In2GaN3 in P3m1, tin on the indium site (site 4 of 4), 1-in-12 replacement by PBE (remark: doubtful: it includes the strain energy of another functional's geometry) -> substitutional energy 0.48 eV
W2GeSi3 in P4mm by PBE -> incompressibility 206 GPa
HfZr2N3 in C2/m, (100) surface, 20.6 Å film by PBE -> ⟨d_NN⟩ 2.234 Å, z_max − z_min of the slab's atomic positions 18.44 Å, minimum distance between any two atoms 2.130 Å
InGaNSb in R3m by PBEsol+D3(BJ) (remark: doubtful) -> average band velocity magnitude at E_F 4.089 10⁵ m/s
AlIn2Ga3N6 in C2/m by PBE -> D_calc 7.123 g/cm^3, ⟨d_NN⟩ 2.118 Å, length of lattice vector a 5.387 Å, lattice constant b 9.406 Å, c lattice constant 5.355 Å, conventional unit cell angle β 109.1 degrees
InScAl2O6 in P2_1/c by HSE06 -> computed E_g (direct) 4.263 eV
YLuO3 in P3m1 by PBE0@PBE -> computed energy band gap 6.68 eV
Pt2S2SeTe in Cm by PBE -> DOS near E_F (about ±0.2 eV) 0.223 states/eV per atom
Sb2InGaSe4Te2 in Cm by PET-OMAD-S (machine-learned potential) (remark: doubtful: it includes the strain energy of another functional's geometry) -> formation enthalpy -0.28 eV atom⁻¹
V2CP MAX phase in P63/mmc, (11-20) surface, 4.6 Å film by PBEsol -> work function 4.47 eV
Sn3GeSi2N8 in Imm2, neutral tin vacancy (6-fold site), 28-atom supercell by MS2 -> computed E_LUMO − E_HOMO 0.000 eV
YNiSi3(100) slab in Cmmm, film 3.9 angstroms in thickness by PBE -> DOS near E_F (about ±0.2 eV) 0.595 states/eV per atom